Calculated properties

[PET-OMATPES, in a cluster expansion on structures that the potential relaxed and DFT didn't] tetragonal NiPdGe (space group P4/nmm, no. 129), pair: Ni Pd (remark: or higher): temperature of full disorder by a learned potential's cluster expansion = 4000 K